Crystal & Space group & Case & Functional & Remark & Hole conductivity effective mass (directional harmonic mean) [m0] \\
\hline
Ba2SrTi3O9 & P4mm & +2.4% biaxial strain in the (001) plane, other dimensions held & PBEsol & - & 1.256 \\
rhombohedral AgLiTa₂O₆ & R3, No. 146 & - & PBE & doubtful & 1.862 \\
tetragonal Pb₂SnGeF₈ & P4mm, No. 99 & - & MS2 & - & 2.507 \\
pyrite-type CdSe₂ & - & - & PBEsol & - & 0.372 \\
orthorhombic Pb₂SbPO₆ & Pmm2, No. 25 & - & PBEsol & - & 1.448 \\
VSeTe & - & sheet, +1% uniaxial strain along a shortest lattice vector & PBE & doubtful: the gap is so narrow that the bands may be inverted & 0.891 \\
rhombohedral Ge₃SiO₈ & R3̄, No. 148 & (0001) plane strained biaxially by +2.4% & PBE & - & 0.607 \\
CdZnCl4 & C2/m & - & PBE & doubtful & 1.408 \\